amorphous InGaZnO4 with 6.9 OH/nm², band of the antisymmetric Si-C stretch of CH3 bonded to Si (mixed with the rock of CH3 bonded to Si; 2 modes per cell) at the reacting site after the step O-H* + SiMe3(NMe2) → O-SiMe3* + HNMe2, 1.2 nm² surface cell by r²SCAN+rVV10 (remark: not checked against measurements; one small patch, and a learned potential made the glass; the product may have lower forms) => IIR per cell (E ⊥ surface) 1.1 km/mol
low-cristobalite SiO2(101) (single-silanol coverage: 4.9 nm⁻²), band of the O-H stretch of hydrogen-bonded OH bonded to Si (the lower in wavenumber of 2 such; one mode per cell) at the reacting site before the step Zr-O-H* + HfCl4 → Zr-O-HfCl3* + HCl (earlier: ZrCl4 binds at O-H and loses Cl as HCl, then H2O replaces the grafted group's Cl with OH, releasing HCl (three times)), 1.6 nm² surface cell by rev-vdW-DF2 (remark: not checked against measurements) => IIR per cell (E ⊥ surface) 88 km/mol
Ir(111) (clean), band of the rock of CH3 bonded to N (the 3rd highest in wavenumber of 3 such; one mode per cell) at the reacting site after the step SiMe3* → SiMe2* + Me* (earlier: SiMe3(NMe2) dissociates at its bond to NMe2), 1.0 nm² surface cell by r²SCAN+rVV10 (remark: not checked against measurements; the product may have lower forms) => IIR per cell (E ⊥ surface) 0.0 km/mol
Si(100)-(2×1) with 0.5 ML NH2 and 0.5 ML H (one of each on every dimer, NH2 all on one side of the row), band of the antisymmetric N-H stretch of NH2 bonded to Si (4 modes per cell) at the reacting site before the step N-H* + HfCl4 → N-HfCl3* + HCl, 1.2 nm² surface cell by PBEsol (remark: not checked against measurements) => IIR per cell (E ⊥ surface) 3.1 km/mol
hydroxylated m-HfO2(-111) (2.3 terminal OH and 2.3 μ-OH per nm²), band of the symmetric C-H stretch of CH3 bonded to C (one mode per cell) at the reacting site after the step O-H* + AlEt3 → O-AlEt2* + C2H6, 1.3 nm² surface cell by PBEsol (remark: not checked against measurements; the product may have lower forms) => IIR per cell (E ⊥ surface) 0.6 km/mol
(0001)-oriented α-Al2O3 with a bare surface, band of the Al-O stretch of O bonded to three Al and Hf (mixed with the antisymmetric Al-O stretch of O bonded to three Al and Hf; Hf-O stretch of O bonded to three Al and Hf; one mode per cell) at the reacting site after the step HfCl4 → HfCl3* + Cl*, 1.4 nm² surface cell by rev-vdW-DF2 (remark: not checked against measurements; other bonds also changed, which the equation doesn't show; the product may have lower forms) => IIR per cell (E ⊥ surface) 66 km/mol
β-Si3N4(0001) with 6.0 OH/nm² and 6.0 NH/nm², band of the bend of NH bonded to two Si (the higher in wavenumber of 2 such; 2 modes per cell) at the reacting site before the step O-H* + HfCl4 → O-HfCl3* + HCl, 1.5 nm² surface cell by HSE06-D3(BJ) (remark: not checked against measurements) => IIR per cell (E ⊥ surface) 34 km/mol
Ru(0001) (clean), band of the bend of SiH bonded to three Ru (mixed with the antisymmetric stretch of H bonded to Ru and Si; the 2nd highest in wavenumber of 3 such; one mode per cell) at the reacting site before the step Cl* + SiH3* → SiH3Cl (earlier: SiH3Cl dissociates at its bond to Cl), 1.0 nm² surface cell by r²SCAN+rVV10 (remark: not checked against measurements) => IIR per cell (E ⊥ surface) 0.9 km/mol